Formula & System & Method & Remark & Core-level N 1s binding energy (from the vacuum level of the adsorbate-free surface, calibrated to one measured line) [eV] \\
\hline
($\bar{1}$11)-oriented monoclinic HfO$_2$ with a hydroxylated surface holding 2.3 terminal OH, 2.3 bridged OH and 2.3 H$_2$O per square nanometre & N atom (bonded to 2 C and Hf, and to Hf of the surface) of intact adsorbed Hf(NMe2)4, adsorbed at a surface density of 0.76 × 10¹⁴ per cm² & r2SCAN ΔSCF on r2SCAN+rVV10 geometries & its lab check passed, but had no case like this; at best metastable, as a reacted form is lower; a bond of the surface opens & 402.94 \\